Simulation summary

* tetragonal barium platinum silicide BaPtSi3 (space group I4mm, #107), ε_[001] = -0.5%, uniaxial: PBEsol unit-cell edge length a 4.390 Å, lattice constant c 9.927 Å, density ρ 7.234 g cm⁻³, average distance from each atom to its closest neighbor 2.620 Å, shortest Si nearest-neighbour distance 2.445 Å, longest Si–X distance (X = first-shell neighbor) 2.594 Å [measured: unstrained BaPtSi3 (BaNiSn3 type, I4mm): a = 4.409, c = 10.013 Å]